Simulation summary

Within transition-state theory on r²SCAN+rVV10, the reaction O-H* + (O)2InMe* → (O)3In* + CH4 (later ligand exchange; following O-H* + InMe3 → O-InMe2* + CH4 and then O-H* + O-InMe2* → (O)2InMe* + CH4; the grafted In is bonded to two O and one OH of the surface) on hydroxylated α-Al2O3(0001) slab carrying 15.3 bridging OH groups per square nanometre (1.37 nm² cell) (remark: this method missed its lab check on barriers) is found to have a log₁₀ k from the initial state at 100 °C, with k in s⁻¹ of -13.6, a log₁₀ k from the initial state at 200 °C, with k in s⁻¹ of -8.1, a log₁₀ k from the initial state at 300 °C, with k in s⁻¹ of -4.5 and a log₁₀ k from the initial state at 400 °C, with k in s⁻¹ of -1.9.

Within transition-state theory on RPBE//r²SCAN+rVV10, the reaction O-WCl5* + NH3 → O-WCl4(NH2)* + HCl (co-reactant's ligand exchange; following O-H* + WCl6 → O-WCl5* + HCl; the grafted W is bonded to one O of the surface) on hydroxylated α-cristobalite SiO2(101) (single silanols, 4.9 OH/nm²) (1.63 nm² cell) (remark: r2SCAN+rVV10 missed its lab check on barriers; this method's largest rise lies between other states) is found to have a decadic logarithm of the unimolecular rate constant (s⁻¹) for reaction of the adsorbed complex at 300 °C of 2.1 and a decadic logarithm of the unimolecular rate constant (s⁻¹) for reaction of the adsorbed complex at 400 °C of 3.7.

The etch step (*N)2SiF2 + HF(g) + HF(g) → (*N)SiF3 + *NH + HF(g) (HF breaking the Si-N back bond, with a second HF as the proton's relay; once the site has reacted with 1 HF; the site also has a dative bond to *NH2) on β-Si3N4(0001) with 6.0 × 10¹⁴ F/cm² and 6.0 × 10¹⁴ NH/cm² (1.50 nm² cell) was studied in transition-state theory on r²SCAN+rVV10 (remark: this method missed its lab check on barriers; a higher saddle may lie on the way; a lower path may exist), where its decadic logarithm of the barrier-crossing rate constant in s⁻¹ from the adsorbed state at 25 °C equals -11.8, its decadic logarithm of the barrier-crossing rate constant in s⁻¹ from the adsorbed state at 250 °C equals -1.7 and its decadic logarithm of the barrier-crossing rate constant in s⁻¹ from the adsorbed state at 600 °C equals 3.7.

The reaction AsH3(g) → AsH2* + H* (dissociative adsorption; AsH2 goes to the Si atom and H to the Ge atom) at the two atoms of one dimer (bare Si and bare Ge) on bare Si0.5Ge0.5(001)-2×1 surface, epitaxially strained to silicon (−2.0%) (2.36 nm² cell) was studied in transition-state theory on RPBE//r²SCAN+rVV10 (remark: r2SCAN+rVV10 missed its lab check on barriers; one random arrangement of the alloy), where its log k (base 10, s⁻¹) referenced to the adsorbed state, T = 800 °C equals 9.5.

The reaction Si-H* + VO(OiPr)3 → Si-VO(OiPr)2* + iPrOH (ligand exchange on a hydrogen-ended surface) on Si(100)-(2×1), with one H on each dimer atom (1.18 nm² cell) was studied in transition-state theory on rev-vdW-DF2//r²SCAN+rVV10 (remark: not checked against measurements; crowded by its periodic images), where its log k (base 10, s⁻¹) referenced to the adsorbed state, T = 100 °C equals -7.1, its log k (base 10, s⁻¹) referenced to the adsorbed state, T = 200 °C equals -2.9, its log k (base 10, s⁻¹) referenced to the adsorbed state, T = 300 °C equals -0.2 and its log k (base 10, s⁻¹) referenced to the adsorbed state, T = 400 °C equals 1.7.

The reaction N2H4 → NHNH2* + H* (dissociative adsorption) on adsorbate-free Al(111) (1.10 nm² cell) was studied in transition-state theory on r²SCAN+rVV10 (remark: this method missed its lab check on barriers), where its log k (base 10, s⁻¹) referenced to the adsorbed state, T = 400 °C equals 6.1.

Within transition-state theory on HSE06-D3(BJ)//r²SCAN+rVV10, the reaction Ga(CH3)2* → GaCH3* + CH3* (decomposition of an adsorbed fragment; the group's CH3 moves to a surface In atom that is bonded to its site, and its Ga atom bonds to a surface As atom that is two bonds from its site) at two bonded surface atoms (In-CH3 and As-Ga(CH3)2) on InAs (110) surface, otherwise clean (1.57 nm² cell) (remark: r2SCAN+rVV10 missed its lab check on barriers) is found to have a log10(k/s⁻¹) at 400 °C of 5.0, a log10(k/s⁻¹) at 550 °C of 6.4 and a log10(k/s⁻¹) at 700 °C of 7.4.

The reaction OH* + H* → H2O(g) (recombinative desorption) at two neighbouring top atoms (Al-OH and Al-H) on otherwise H-covered AlN(0001) (H on three top atoms in four, 1.00 nm² cell) was studied in transition-state theory on rev-vdW-DF2//r²SCAN+rVV10 (remark: r2SCAN+rVV10 missed its lab check on barriers; a higher saddle may lie on the way; the products lie above the transition state), where its log10(k/s⁻¹) at 1100 °C equals 5.3, its log10(k/s⁻¹) at 1350 °C equals 6.5 and its log10(k/s⁻¹) at 1600 °C equals 7.3.

Within transition-state theory on r²SCAN+rVV10, the etch step (*Ge)SiBr3 → *GeBr + SiBr2(g) (SiBr2 leaving) on hydrogen-terminated germanium (111) with one Ge-H bond per top-layer atom (1.25 nm² cell) (remark: this method missed its lab check on barriers; the products lie above the transition state; the saddle may be that of another motion) is found to have a log10 of the barrier-crossing rate constant in s⁻¹ at 25 °C of -15.9, a log10 of the barrier-crossing rate constant in s⁻¹ at 250 °C of -3.3 and a log10 of the barrier-crossing rate constant in s⁻¹ at 600 °C of 3.4.

Within transition-state theory on RPBE//r²SCAN+rVV10, the etch step (*N)(*O)2SiF + HF(g) + H2O(g) → (*N)(*O)SiF2 + *OH + H2O(g) (HF breaking the Si-O back bond, with H2O as the proton's relay) on Si2N2O (amorphous, surface groups per nm²: 1.7 NH2, 3.4 OH, 3.4 NH) (at the Si that starts bonded to F at 1.59, O at 1.62, O at 1.62 and N at 1.70 Å, whose 1.62 Å bond breaks, 1.18 nm² cell) (remark: r2SCAN+rVV10 missed its lab check on barriers; a higher saddle may lie on the way; a lower path may exist; its edge-sharing tetrahedra may be unusually reactive; one patch of a glass that a learned potential made; one site of one small amorphous model; the surface is metastable, as it has a lower form) is found to have a decadic logarithm of the barrier-crossing rate constant in s⁻¹ from the adsorbed state at 25 °C of -24.7, a decadic logarithm of the barrier-crossing rate constant in s⁻¹ from the adsorbed state at 250 °C of -9.1 and a decadic logarithm of the barrier-crossing rate constant in s⁻¹ from the adsorbed state at 600 °C of -0.9.

Within transition-state theory on rev-vdW-DF2//r²SCAN+rVV10, the reaction Ga(C2H5)3(g) + NH2* → NH(Ga(C2H5)2)* + C2H6(g) (exchange with a surface group; the two bonds swap partners) at a surface In atom on InN (10-10) surface, otherwise clean (a neighbouring N bears H, 1.61 nm² cell) (remark: not checked against measurements; a higher saddle may lie on the way; other bonds change too; the surface rearranged as it relaxed) is found to have a log10 k (s⁻¹) for barrier crossing starting from an intermediate, 400 °C of -5.2, a log10 k (s⁻¹) for barrier crossing starting from an intermediate, 550 °C of -1.8 and a log10 k (s⁻¹) for barrier crossing starting from an intermediate, 700 °C of 0.5.